Computed values

rutile GeO2 [P42/mnm], Al on Ge's site next to Ga on Ge's site, charge -1, spin 1/2, about Cs symmetry, nucleus: O with 2 Ge at 1.86 to 1.88 Å and 1 Al at 1.88 Å, 2.6 Å from the atom with the most spin, mean of 2 alike
functional: r2SCAN on HSE06 geometries
oxygen-17 quadrupole coupling constant (QCC): 5.74 MHz
spin-up minus spin-down electron count in the atom's Voronoi cell: 0.046 electrons

rutile titanium dioxide [P42/mnm, tetragonal], point defect Ag_{Ti}, charge -2, spin 1/2, about C2h symmetry, nucleus: O with 2 Ti at 1.81 to 1.85 Å and 1 Ag at 2.30 Å, 2.3 Å from the atom with the most spin, mean of 2 alike
functional: HSE06 hybrid DFT
remark: the sign means little, as η is near 1
oxygen-17 quadrupole coupling constant (QCC): 1.13 MHz
η: 0.93

HfZrO4 [Pc], La on Hf's site next to Si on Hf's site, polar orthorhombic phase, Hf and Zr in alternate (001) planes, charge 0, spin 1/2, about C1 symmetry, nucleus: O with 2 Hf at 2.07 to 2.12 Å and 1 Zr at 2.14 Å, 2.55 Å from the atom with the most spin
functional: r2SCAN on HSE06 geometries
remark: a lower, rearranged state exists
oxygen-17 quadrupole coupling constant (QCC): 1.29 MHz
spin-up minus spin-down electron count in the atom's Voronoi cell: 0.067 electrons

hafnium oxide [Pca21, orthorhombic], point defect Ti_{Hf}, charge +2, spin 1, about C1 symmetry, nucleus: O with 1 Ti at 2.07 Å, 2 Hf at 2.14 to 2.31 Å and 1 O at 2.24 Å, 2.62 Å from the atom with the most spin
functional: r2SCAN on HSE06 geometries
remark: a lower, rearranged state exists; the electron may be partly the host's own
oxygen-17 quadrupole coupling constant (QCC): -6.01 MHz
spin-up minus spin-down electron count in the atom's Voronoi cell: 0.504 electrons

A-lanthanum oxide, point defect Mn_{La}, charge 0, spin 2, about C1 symmetry, nucleus: O with 3 La at 2.28 to 2.34 Å, 3.15 Å from the atom with the most spin
functional: r2SCAN on HSE06 geometries
oxygen-17 quadrupole coupling constant (QCC): 1.13 MHz
spin-up minus spin-down electron count in the atom's Voronoi cell: 0.018 electrons

α-quartz silica, nearest-neighbor Ga_{Si}–Cu_{i} pair, charge +1, spin 1/2, about C1 symmetry, nucleus: O with 2 Si at 1.68 Å and 1 Cu at 1.93 Å, 1.93 Å from the atom with the most spin
functional: r2SCAN on HSE06 geometries
oxygen-17 quadrupole coupling constant (QCC): 5.07 MHz
spin-up minus spin-down electron count in the atom's Voronoi cell: 0.042 electrons

m-zirconia, nearest-neighbor La_{Zr}–Ti_{Zr} pair, charge -2, spin 1/2, about C1 symmetry, nucleus: O with 1 Ti at 1.92 Å, 1 Zr at 2.05 Å and 1 La at 2.27 Å, 1.92 Å from the atom with the most spin
functional: r2SCAN on HSE06 geometries
oxygen-17 quadrupole coupling constant (QCC): 2.17 MHz
spin-up minus spin-down electron count in the atom's Voronoi cell: 0.008 electrons

ZrSiO4 [I41/amd], Y on Zr's site, charge +1, spin 1, about C1 symmetry, nucleus: O with 1 Si at 1.66 Å and 2 Zr at 2.13 to 2.81 Å, 5.08 Å from the atom with the most spin
functional: r2SCAN on HSE06 geometries
oxygen-17 quadrupole coupling constant (QCC): -7.73 MHz
spin-up minus spin-down electron count in the atom's Voronoi cell: 0.481 electrons

rutile tin dioxide [P42/mnm, tetragonal], point defect Tc_{Sn}, charge +2, spin 1/2, about D2h symmetry, nucleus: O with 3 Sn at 2.05 to 2.07 Å, 3.62 Å from the atom with the most spin, mean of 4 alike
functional: r2SCAN on HSE06 geometries
oxygen-17 quadrupole coupling constant (QCC): 6.46 MHz
spin-up minus spin-down electron count in the atom's Voronoi cell: 0.001 electrons

alpha-alumina, nearest-neighbor Hf_{Al}–N_{O} pair, charge -1, spin 1/2, about C1 symmetry, nucleus: O with 3 Al at 1.79 to 1.99 Å and 1 Hf at 2.08 Å, 2.08 Å from the atom with the most spin
functional: HSE06 hybrid DFT
remark: the sign means little, as η is near 1
oxygen-17 quadrupole coupling constant (QCC): -2.43 MHz
η: 0.90

tetragonal strontium titanate [I4/mcm, tetragonal], nearest-neighbor Al_{Ti}–H_{i} pair, charge +1, spin 1/2, about C1 symmetry, nucleus: O with 2 Ti at 1.93 to 2.00 Å and 2 Sr at 2.65 to 2.66 Å, 2.8 Å from the atom with the most spin
functional: r2SCAN on HSE06 geometries
remark: some of the distortion may be the host's own
oxygen-17 quadrupole coupling constant (QCC): -1.16 MHz
spin-up minus spin-down electron count in the atom's Voronoi cell: 0.046 electrons

MgO [Fm-3m], N on O's site next to Ti on Mg's site, charge +2, spin 1/2, about C2v symmetry, nucleus: O with 6 Mg at 2.05 to 2.11 Å, 3.05 Å from the atom with the most spin, mean of 4 alike
functional: r2SCAN on HSE06 geometries
oxygen-17 quadrupole coupling constant (QCC): 0.19 MHz
spin-up minus spin-down electron count in the atom's Voronoi cell: 0.008 electrons

cubic yttrium oxide [Ia-3, cubic], nearest-neighbor Al_{Y}–Zr_{Y} pair, charge 0, spin 1/2, on the Y site with 6 O at a mean 2.28 Å and the Y site with 6 O at a mean 2.28 Å, about C1 symmetry, nucleus: O with 4 Y at 2.23 to 2.29 Å, 2.27 Å from the atom with the most spin
functional: r2SCAN on HSE06 geometries
oxygen-17 quadrupole coupling constant (QCC): -0.85 MHz
spin-up minus spin-down electron count in the atom's Voronoi cell: 0.064 electrons

β-Ga2O3 [C2/m], Ca on Ga's site next to Sn on Ga's site, charge +1, spin 1/2, on the Ga site with 6 O at a mean 2.00 Å and the Ga site with 6 O at a mean 2.00 Å, about C1 symmetry, nucleus: O with 2 Ga at 1.90 to 2.06 Å and 1 Ca at 2.30 Å, with the most spin
functional: r2SCAN on HSE06 geometries
oxygen-17 quadrupole coupling constant (QCC): -11.2 MHz
spin-up minus spin-down electron count in the atom's Voronoi cell: 0.703 electrons

zircon-type hafnium silicate, nearest-neighbor P_{Si}–Si_{Hf} pair, charge 0, spin 1/2, about C1 symmetry, nucleus: O with 2 Si at 1.66 to 1.77 Å and 1 Hf at 2.29 Å, 1.77 Å from the atom with the most spin
functional: r2SCAN on HSE06 geometries
oxygen-17 quadrupole coupling constant (QCC): -4.88 MHz
spin-up minus spin-down electron count in the atom's Voronoi cell: 0.052 electrons

zinc oxide, point defect Re_{Zn}, charge +3, spin 1, about C3v symmetry, nucleus: O with 1 Re at 1.86 Å and 3 Zn at 2.12 to 2.23 Å, 1.86 Å from the atom with the most spin, mean of 3 alike
functional: r2SCAN on HSE06 geometries
oxygen-17 quadrupole coupling constant (QCC): 3.97 MHz
spin-up minus spin-down electron count in the atom's Voronoi cell: 0.093 electrons